First-principles data

According to DFT (PBEsol), N at the coherent twin boundary of a Σ3 (111)[1-10] symmetric tilt bicrystal of fcc Ir (segregant areal density 1.3 nm^-2) (remark: the same calculation in r2SCAN missed its lab check) has a segregation energy from its most stable site in bulk Ir (negative if bound) (most stable site) of -0.08 eV.